- F12 Hf1 Sn3 in P-1: HSE06 calculated direct gap Eg^dir 5.37 eV, calculated band-gap energy (incl. SOC) 5.23 eV
- S1 Se2 in C2: the study of doping limits (r2SCAN+rVV10, against HSE06's band edges) p-type doping limit above the VBM -0.49 eV